DFT results

[r2SCAN+U] Cd2MnO4 in Pbam: altermagnetic (AM) stabilisation energy ΔE = min(E_non-AM) − min(EAM) = 0.0 meV per magnetic atom
[r2SCAN] Fe2GeAs3 in P2_1: altermagnetic (AM) stabilisation energy ΔE = min(E_non-AM) − min(EAM) = -4.4 meV per magnetic atom
[r2SCAN+U] CuTiO3 in Cc: altermagnetic (AM) stabilisation energy ΔE = min(E_non-AM) − min(EAM) = -11.9 meV per magnetic atom
[r2SCAN+U] CeMoO3 in Pnma: altermagnetic (AM) stabilisation energy ΔE = min(E_non-AM) − min(EAM) = 0.0 meV per magnetic atom
[r2SCAN+U] Fe11O16 in P6_3mc: altermagnetic (AM) stabilisation energy ΔE = min(E_non-AM) − min(EAM) = -78.9 meV per magnetic atom
[r2SCAN+U] Mo2O5 in Pc: altermagnetic (AM) stabilisation energy ΔE = min(E_non-AM) − min(EAM) = -66.0 meV per magnetic atom
[r2SCAN+U] InV3O8 in C2/c: altermagnetic (AM) stabilisation energy ΔE = min(E_non-AM) − min(EAM) = -8.0 meV per magnetic atom
[r2SCAN] Gd2ZrO5 in Cmcm: altermagnetic (AM) stabilisation energy ΔE = min(E_non-AM) − min(EAM) = -3.6 meV per magnetic atom
[r2SCAN+U] gamma-Ti3O5: altermagnetic (AM) stabilisation energy ΔE = min(E_non-AM) − min(EAM) = -18.7 meV per magnetic atom
[r2SCAN+U] CaCu3O4 in Pm-3n: altermagnetic (AM) stabilisation energy ΔE = min(E_non-AM) − min(EAM) = -18.3 meV per magnetic atom
[r2SCAN+U] Cr2(OH)3Cl3 in Cm: altermagnetic (AM) stabilisation energy ΔE = min(E_non-AM) − min(EAM) = -6.9 meV per magnetic atom
[r2SCAN+U] spinel Cu2GeO4: altermagnetic (AM) stabilisation energy ΔE = min(E_non-AM) − min(EAM) = -9.7 meV per magnetic atom
[r2SCAN+U] CuNi2O3 in C2/c: altermagnetic (AM) stabilisation energy ΔE = min(E_non-AM) − min(EAM) = -2.0 meV per magnetic atom